First-principles data

Q: What does DFT (r2SCAN) give for CuHf$_4$N$_2$ (space group P6$_3$/mmc)?
A: The magnetization M is 0.0 μB/atom.

Task: estimate the DFT (r2SCAN) result for dilute-limit In incorporation in CrB-type GeY.
Answer: solution energy of In relative to its pure element 0.07 eV, heat of solution of indium at its solubility limit 0.36 eV and relaxation volume of the In solute 10.5 Å^3

Task: estimate the DFT (r2SCAN) result for MgSnZr$_6$ (space group P$\bar{6}$m2).
Answer: average volume per atom 22 A^3/atom

Q: What does DFT (r2SCAN) give for the (101) surface of Rb2HgSiSe4 (space group I-42m)?
A: The γ$_{surf}$ is 0.3 J m-2.

Q: What does r2SCAN+rVV10 give for AsV (space group P6$_3$/mmc)?
A: The largest atom-resolved magnetic moment is 1.52 Bohr magnetons, the saturation magnetization is 0.00 T, the spin polarization ratio at the Fermi energy (absolute value) is 0.00 % and the energy of the lowest non-ferromagnetic order relative to the ferromagnetic state is -95.5 meV per magnetic atom.

Q: What does DFT (r2SCAN) give for In$_{16}$O$_{23}$ (space group P1) (no spin)?
A: The enthalpy of formation is -1.8 eV atom⁻¹.

Q: What does r2SCAN+U give for Mo$_7$O$_{56}$P$_{16}$Ru (space group P$\bar{1}$)?
A: The enthalpy of formation is -2.3 eV atom⁻¹.

Task: estimate the r2SCAN+U result for α-B$_2$CuO$_6$Sr$_2$.
Answer: shear elastic modulus 33 GPa and Young's modulus 88 GPa